Formula  Symmetry  Functional  Remark  Energy relative to the composition-weighted average of CoPt₄ and CuPt₄ in their I4/mmm forms [meV per atom]
CoCuPt₈  Cmmm  DFT (LDA)  doubtful: it includes the strain energy of another functional's geometry  26.94